Computed values

tetragonal BaCu6P4 (I4/mmm, No. 139) by r2SCAN meta-GGA => unscreened Drude plasma energy 4.47 eV, lowest principal unscreened plasma frequency 2.46 eV, lowest plasmon frequency 2.21 eV, width Δ(ħω) of the transparency band above the plasmon 0.00 eV, plasmonic quality factor −ε1/ε2 at 633 nm 2.8, opaque-surface solar absorptance α_sol 39 %
orthorhombic SrY3Ru (Pmma, No. 51) by r2SCAN meta-GGA => Vzz(Sr) 1.62 ×10²¹ V/m², ηQ(Sr) 0.81, modulus of the strontium nuclear quadrupole coupling e²Qq/h 11.9 MHz, highest pure quadrupole resonance frequency of strontium 1.88 MHz, Vzz(Ru) -10.2 ×10²¹ V/m², ηQ(Ru) 0.21
orthorhombic Li2Cr2SnO6 (Cmce, No. 64) by r2SCAN+U => net magnetic moment μ 0.00 μB per atom
orthorhombic Hf5Rh6Au (Immm, No. 71) by r2SCAN meta-GGA => density of electronic states at εF 0.49 per eV per atom
monoclinic Mg3MnO2(BO3)2 (C2/m, No. 12) by r2SCAN+U => modulus of the boron nuclear quadrupole coupling e²Qq/h 2.68 MHz, highest pure quadrupole resonance frequency of boron 1.42 MHz
trigonal MgCu2P2 (P-3m1, No. 164) by r2SCAN meta-GGA => reflectance dip wavelength 450 nm, reflectance at the dip minimum 16 %
tetragonal Ag2AuGa (P4/mmm, No. 123) by r2SCAN meta-GGA => bulk modulus 108 GPa
triclinic C24H30Dy2O18P6 (P-1, No. 2) by r2SCAN+rVV10 => conduction-band density-of-states effective mass 4.2 m₀, Nc at 300 K 2.1e+20 cm^-3, energy distance from the lowest conduction band to the next 0.05 eV, hole effective mass mp* 5.5 m₀, hole density-of-states effective mass 5.1 m₀, effective density of states for holes at T = 300 K 2.9e+20 cm^-3
orthorhombic LiScHfS4 (Imma, No. 74) by HSE06 hybrid DFT => calculated minimum vertical gap between the valence and conduction bands 2.14 eV, calculated Eg (with SOC) 2.09 eV, calculated lowest direct bandgap including spin-orbit interaction 2.09 eV
monoclinic C14H12CuN8S2 (C2/c, No. 15) by r2SCAN+rVV10 => stiffness coefficient c44 5.3 GPa, stiffness coefficient c55 10.1 GPa, stiffness coefficient c66 5.5 GPa, stiffness coefficient c15 1.5 GPa, stiffness coefficient c25 -0.7 GPa, stiffness coefficient c35 5.3 GPa
monoclinic La2Au2As3 (C2/m, No. 12) by r2SCAN meta-GGA => average volume of lanthanum atoms by Bader partitioning 21.9 Å^3, average volume of gold atoms by Bader partitioning 24.5 Å^3, average volume of arsenic atoms by Bader partitioning 25.5 Å^3
tetragonal LaNiPdSn2 (P4/nmm, No. 129) by r2SCAN meta-GGA => optical reflectivity R at 450 nm 37 %, optical reflectivity R at 550 nm 46 %, optical reflectivity R at 633 nm 53 %, optical reflectivity R at 650 nm 54 %
hexagonal CaNiO3 (P63/mmc, No. 194) by r2SCAN+U => mean atomic volume 10.9 Å³ per atom
tetragonal LaRuGe (I4/mmm, No. 139) by r2SCAN meta-GGA => per-atom electron population of the occupied La(5d) states 2.1, occupied La 5d band center relative to the Fermi level -2.40 eV, per-atom electron population of the occupied La(4f) states 0.2, occupied La 4f band center relative to the Fermi level -1.88 eV, per-atom electron population of the occupied Ru(4d) states 7.3, occupied Ru 4d band center relative to the Fermi level -2.33 eV
tetragonal TiFeIr6 (P4/mmm, No. 123), 193Ir Mössbauer effect by r2SCAN meta-GGA => average isomer shift relative to Ir metal 0.56 mm/s
orthorhombic BaPd2In3 (Cmcm, No. 63) by r2SCAN meta-GGA => Im ε_inter at ħω = 3 eV 10, Im ε_inter at ħω = 5 eV 5.2